Computed values

DFT (PBEsol) gives baddeleyite-type HfO₂ (-1% (010) biaxial strain) a longest distance from O to its first shell of neighbours of 2.214 Å and a strain normal to the (010) plane of 0.759 %.